First-principles data

Formula & Symmetry & Case & Theory & Remark & Result & measured \\
\hline
YHfRu$_{2}$ & P4/mmm, tetragonal & (001) biaxial strain, ε = -1.2% & PBE & - & strain normal to the (001) plane 0.823 % & - \\
InGa$_{4}$AlN$_{6}$ & Cm, monoclinic & (010) biaxial strain, ε = +2% & PBEsol & - & hole mass (harmonic mean over directions) 0.417 m_e; energy relative to the unstrained cell 10.32 meV/atom; mean in-plane stress, positive in tension 7.029 GPa & - \\
ordered W$_{0.5}$Mo$_{0.5}$S$_{1.5}$Se$_{0.5}$ & P3m1, trigonal & +3% strain applied along the [1$\bar{1}$00] axis & rev-vdW-DF2 & - & hole mass (harmonic mean over directions) 0.800 m_e; energy relative to the unstrained cell 10.27 meV/atom; uniaxial stress, positive in tension 5.709 GPa & - \\
WRuN & P4/nmm, tetragonal & -1.2% strain applied along the [100] axis & r²SCAN & - & lattice constant c 8.749 Å; density 14.46 g/cm³; mean distance to the nearest neighbour 2.297 Å; shortest distance from N to its first shell of neighbours 2.110 Å; longest distance from N to its first shell of neighbours 2.226 Å; mean transverse strain 0.363 % & - \\
PbGe$_{3}$ & P3m1, trigonal & - & LDA & - & density of states within about 0.2 eV of the Fermi level 0.215 states/eV per atom; mean Fermi velocity 4.225 10⁵ m/s; shear modulus (Hill average) 34.40 GPa; Young's modulus (Hill average) 85.93 GPa; elastic constant C11 103.8 GPa; elastic constant C12 35.60 GPa & - \\
CdI2-type magnesium dichloride & - & - & PBE+D4 & without LO-TO splitting & highest zone-center phonon 348 cm-1 & - \\
CoPd & P3m1, trigonal & -2.4% strain applied along the [0001] axis & PBE & - & calculated band gap 0.00 eV & unstrained Pd0.5Co0.5 (alloy): band gap 0 eV (metallic, no gap) \\
InTl2GaSe4 & P2/m & - & PET-OMat-S (machine-learned potential) & - & shear modulus (Hill average) 16.89 GPa; Young's modulus (Hill average) 44.52 GPa & - \\
ordered KTa$_{0.5}$Nb$_{0.5}$O$_{3}$ & P4mm, tetragonal & - & WC & - & hole mass (harmonic mean over directions) 1.525 m_e & - \\
ordered CdS$_{0.6}$Te$_{0.4}$ & I$\bar{4}$m2, tetragonal & - & PET-OMat-S (machine-learned potential) & - & volume 29.9 Å³/atom & - \\
orthorhombic BaCl2 & Pnma & -0.75% biaxial strain in the (100) plane & PBEsol & - & longest distance from Ba to its first shell of neighbours 3.504 Å; strain normal to the (100) plane 0.747 % & - \\
ordered Ge$_{0.25}$Si$_{0.75}$O$_{2}$ & C2, monoclinic & - & PW91 & - & hole mass (harmonic mean over directions) 2.354 m_e & - \\
ordered Hf$_{0.25}$Zr$_{0.25}$Ti$_{0.5}$Si & Pmmm, orthorhombic & under 3 GPa pressure & r²SCAN & - & density of states within about 0.2 eV of the Fermi level 0.469 states/eV per atom & - \\
BaSrHf2O6 & P4/mmm & on the lattice of BaSrTi2O6 & rSCAN & - & calculated band gap 4.51 eV & - \\
CuCd & Pm-3m & - & r2SCAN+rVV10 & - & density of states within about 0.2 eV of the Fermi level 0.245 states/eV per atom & - \\
ordered Mg$_{0.5}$Cd$_{0.5}$S & R$\bar{3}$m, rhombohedral & - & PBE0@PBE & - & calculated smallest direct gap 3.207 eV & - \\
ordered Ca$_{0.5}$Sr$_{0.5}$TiO$_{3}$ & Amm2, orthorhombic & (001) biaxial strain, ε = -3% & LDA & - & volume 10.9 Å³/atom & - \\
SnSi$_{11}$ & P$\bar{4}$m2, tetragonal & - & PBEsol & - & formation energy 0.05 eV/atom & - \\
α-tungsten silicide & - & (001) biaxial strain, ε = -1% & MACE-MPA-0 (machine-learned potential) & - & energy relative to the unstrained cell 5.791 meV/atom; mean in-plane stress, positive in tension -6.975 GPa & - \\
Cd3S2Se & Cm & - & SCAN & - & hole mass (harmonic mean over directions) 0.350 m_e & - \\
Cs$_{2}$PbSnBr$_{6}$ & P4/mmm, tetragonal & (110) biaxial strain, ε = +1.2% & PBE & - & energy relative to the unstrained cell 1.109 meV/atom; mean in-plane stress, positive in tension 0.348 GPa & - \\
calcite (calcium carbonate) & - & +0.75% shear deformation between [1$\bar{1}$00] and [0001] & PBE & doubtful & electron effective mass 1.81 m_e & - \\
In2GaAs3 & P3m1 & +4.5% biaxial strain in the (0001) plane & PET-OMat-S+D3(BJ) (machine-learned potential) & without LO-TO splitting & highest zone-center phonon 236 cm-1 & - \\
Au$_{3}$Ag$_{2}$Sn & C2/m, monoclinic & (001) biaxial strain, ε = +1.2% & MACE-MPA-0 (machine-learned potential) & - & energy relative to the unstrained cell 2.008 meV/atom; mean in-plane stress, positive in tension 1.381 GPa & - \\
WGa$_{4}$ & Immm, orthorhombic & - & PET-OMat-S (machine-learned potential) & - & lowest optical phonon at the zone centre (negative if imaginary) 14.76 cm⁻¹ & - \\
ZrMo$_{3}$N$_{4}$ & P$\bar{3}$m1, trigonal & P3m1-type order, 12% pairs of dissimilar atoms & AM05 & doubtful: it includes the strain energy of another functional's geometry & energy relative to the P-3m1 order 0.032 meV/atom & - \\
trisodium trithioarsenite & R3c, rhombohedral & - & HSE06@PBE & - & calculated smallest direct gap 3.236 eV & - \\
palladium(II) selenite & - & two-dimensional crystal & LDA & - & ionization potential 5.58 eV & - \\
ordered Sn$_{0.5}$Ge$_{2.5}$N$_{4}$ & R$\bar{3}$m, rhombohedral & -1% strain applied along the [1$\bar{1}$00] axis & HSE06@PBE & - & calculated smallest direct gap 2.184 eV & - \\
calcium pernitride & I4/mmm, tetragonal & - & PBEsol & without LO-TO splitting & highest zone-center phonon 1559 cm-1 & - \\
wurtzite aluminium nitride & - & (11$\bar{2}$0) biaxial strain, ε = +2.4% & PBE0@PBE & - & calculated smallest direct gap 5.870 eV & unstrained AlN (adamantine, P63mc): band gap 6.2 eV (300 K) \\
Hf$_{4}$Pb$_{4}$C$_{5}$Ge$_{3}$ & P3m1, trigonal & - & rev-vdW-DF2 & - & density of states within about 0.4 eV of the Fermi level 0.434 states/eV per atom & - \\